Calculated properties

According to GGA-PBEsol, HgPdTl2Cl6 in C2/m has a bulk modulus of 15 GPa.

At the HSE level, ordered Pt4Zn0.5Cd2.5Al in Amm2 shows a volume per atom of 16.1 Å³ per atom.